Simulation summary

LAK with a full core hole on r²SCAN geometries gives an O atom (neighbours Ga at 1.85 Å (which has 4 O), Ga at 1.88 Å (4 O), In at 2.20 Å (6 O)) in InGaZnO$_4$ (amorphous, low density, 4.75 g/cm³) (pristine structure from quench run 6, 1 eV line broadening, absolute energy scale set by the measured peak of ZnO) (remark: such values missed their lab check; a learned potential made the glass) an O K-edge onset energy (σ = 0.25 Mb) of 532.26 eV, an O K-edge XAS centroid (528–548 eV) of 538.44 eV, an O K-edge NEXAFS peak position (1st of 2) of 535.5 eV and an O K-edge NEXAFS peak energy (2nd peak out of 2) of 539.3 eV.